First-principles data

Crystal & System & Functional & Remark & Result \\
\hline
hydrogen-passivated Si$_{0.5}$Ge$_{0.5}$(100)-2×1 surface with a single H bonded to every dimer atom & etch step (*Si)GeH3 + *Ge-H → *Si + *Ge + GeH4(g) (GeH4 leaving, with a neighbour's H; once the site has reacted with 2 H2), initial d(Ge-H) = 1.53, 1.53, 1.54 Å and d(Ge-Si) = 2.40 Å at the reacting Ge, 2.40 Å bond broken, cell area 1.22 nm² & RPBE//r2SCAN+rVV10 & r2SCAN+rVV10 missed its lab check on barriers; one random arrangement of the alloy & reaction barrier 1.41 eV \\
GaN(0001) with H background coverage around the reaction site & reaction H2O(g) + CH3* → OH* + CH4(g) (exchange with a surface group; the molecule's H atom bonds to the surface group's C atom, and the rest of the molecule stays on the surface) at a surface Ga atom, H on 3 of every 4 surface atoms, including a neighbouring Ga, 1.05 nm² slab cell & r2SCAN+rVV10 & not checked against measurements & activation barrier relative to the adsorbed state 0.82 eV; energy of the transition state above the separated reactants -0.59 eV; backward barrier from the adsorbed products 0.44 eV \\
chlorinated α-Al$_{2}$O$_{3}$(0001), with 5.1 terminal Cl and 5.1 bridging OH per nm² & reaction O-H* + ZrCp(NMe2)3 → O-Zr(C5H5)(NMe2)2* + HNMe2 (first ligand exchange), surface cell area 1.37 nm² & RPBE//r2SCAN+rVV10 & r2SCAN+rVV10 missed its lab check on barriers; a higher saddle may lie on the way; a lower path may exist; the saddle covers only a later part of the step & activation energy from an intermediate 6.10 eV; energy of the transition state above the separated reactants 4.75 eV \\
SiO$_{2}$(101) (α-cristobalite, 4.9 single silanols/nm²) & reaction Ga-O-H* + Ti(OMe)4 → Ga-O-Ti(OMe)3* + MeOH (next cycle's ligand exchange; following O-H* + GaMe3 → O-GaMe2* + CH4 and then O-GaMe2* + H2O → O-GaMe(OH)* + CH4 and then O-GaMe(OH)* + H2O → O-Ga(OH)2* + CH4; the grafted Ga is bonded to one O and one OH of the surface), 1.63 nm² surface cell & HSE06-D3(BJ)//r2SCAN+rVV10 with a ωB97M-V cluster correction & r2SCAN+rVV10 missed its lab check on barriers; other bonds change too; the reference surface relaxed to a lower form; the starting fragment isn't quite the equation's & energy barrier relative to the adsorbed reactants 0.47 eV; overall barrier for reaction and desorption, taken as the largest uphill energy difference from any earlier to any later state 1.44 eV \\
β-Si3N4(0001) with 6.0 NH2 and 6.0 NH per nm² & etch step (*N)2(*NH)Si(NH2) + HBr(g) → (*N)2(*NH)SiBr + NH3(g) (HBr replacing NH2), 1.50 nm² cell & rev-vdW-DF2//r2SCAN+rVV10 & r2SCAN+rVV10 missed its lab check on barriers; a higher saddle may lie on the way; the saddle covers only a later part of the step & activation barrier relative to the adsorbed state 1.78 eV \\
clean Al-adatom-reconstructed AlN(0001)-2×2 & reaction B(C2H5)3(g) → B(C2H5)2* + C2H5* (dissociative adsorption; B(C2H5)2 goes to the Al adatom and C2H5 to the Al rest atom) at an adatom and the nearest rest atom (bare Al and bare Al), 1.00 nm² surface cell & rev-vdW-DF2//r2SCAN+rVV10 & r2SCAN+rVV10 missed its lab check on barriers & energy barrier relative to the adsorbed reactants 0.71 eV; ΔE$_{TS}$ (vs. separated reactants) -0.58 eV; energy barrier in the reverse direction 0.43 eV; largest energy rise from any state to any later state along the reaction coordinate 0.71 eV \\
H-terminated Si(110) (one H per surface Si atom) & etch step (*Si)(*SiH)2Si(NH2) + H2O(g) → (*Si)(*SiH)Si(NH2)(OH) + *SiH2 (H2O breaking the Si-Si chain bond), 1.25 nm² supercell & HSE06-D3(BJ)//r2SCAN+rVV10 & r2SCAN+rVV10 missed its lab check on barriers & activation barrier relative to the adsorbed reactants 2.34 eV; ΔE$_{TS}$ vs. isolated reactants 2.05 eV; back-reaction barrier 1.62 eV \\
a-HfSiO$_{4}$ & reaction Si-O + NH3 → Si-NH2 + H-O of one molecule with one Si-O bond, a single typical 1.62 Å bond between the attacked Si (bound to 4 O) and the leaving O (bound to 2 Si, bond angle 133°) & r2SCAN+rVV10 & barely checked against measurements; a learned potential made the glass; other bonds change too; probably about 0.2 eV too low, to judge by coupled cluster on molecules; the search is unsure in glasses with a metal; includes the molecule's move from another atom, where it may react more easily; a higher saddle may lie on the way; the search may have missed a lower form & energy barrier relative to the most stable pre-reaction complex at the bond 1.54 eV \\